Calculated properties

DFT (PBEsol) run on one Mn adatom at the triangular-microfaceted B step of the Ag(111) surface (remark: the same calculation in r2SCAN+rVV10 missed its lab check on metal adatoms) finished: adsorption energy at the step's foot, from the free atom (negative if bound) = -3.074 eV
HSE06 hybrid DFT run on β-Si3N4, pair made of Ge incorporated on the Si sublattice and Ge incorporated on the Si sublattice, total magnetic moment 1 μB for q = -1 and 0 μB for q = -2, metastable configuration at q = -1 (remark: it has rearranged away from the named sites; one charge is never the lowest (negative U)) finished: transition level above valence band (-1/-2) = 3.20 eV, transition level below conduction band (-1/-2) = 2.57 eV
HSE06 on r2SCAN geometries run on amorphous indium gallium oxide with an atomic In:Ga ratio of 1:5, Ga atom (with a share of the trapped electrons; neighbours O at 1.85, 1.89 and 1.95 Å; nearest metal In at 2.53 Å; 4.82 Å from the defect) at interstitial H (charge -1; as a hydroxyl; nearest metals Ga at 2.2 Å, Ga at 2.4 Å, In at 2.7 Å, In at 3.0 Å and Ga at 3.2 Å) (remark: such values missed their lab check; a learned potential made the glass; metals trap two of the electrons, and in HSE06 such forms are almost never as stable as charge +1; includes a lasting rearrangement of the glass; the sign means little, as η is near 1) finished: quadrupole coupling C_Q of ⁷¹Ga = 19.5 MHz, field-gradient asymmetry η = 0.89
PBEsol on HSE06 geometries run on HfZrO4 (Pc), Ga on Hf's site next to a vacancy of O, polar orthorhombic phase, Hf and Zr in alternate (001) planes, charge 0, spin 1/2, on the O site with 2 Hf and 1 Zr at a mean 2.11 Å, about C1 symmetry, nucleus: O with 1 Ga at 1.99 Å and 2 Zr at 2.01 to 2.13 Å, 1.99 Å from the atom with the most spin (remark: this charge is never the stable one) finished: isotropic ¹⁷O hyperfine coupling a = -25.7 MHz, axial ¹⁷O hyperfine coupling b (A∥ = a + 2b) = -6.14 MHz, quadrupole coupling eQVzz/h of ¹⁷O = -2.49 MHz, net spin on the atom (in its Voronoi cell) = 0.045 electrons